With r2SCAN, we obtain for InAlSb2 (P3m1) (+1.5% biaxial strain in the (11-20) plane) a strain normal to the (11-20) plane of -0.914 %.

With r2SCAN, we obtain for PbSiO4 (P2/c, monoclinic) a volume of 11 Å³/atom.

Calculations on ZrW3O8 (P1) with PBEsol yield a density of states within about 0.4 eV of the Fermi level of 0.406 states/eV per atom.

Calculations on Ga5PSb4 (R3m) with LDA yield a formation energy of -0.2 eV/atom.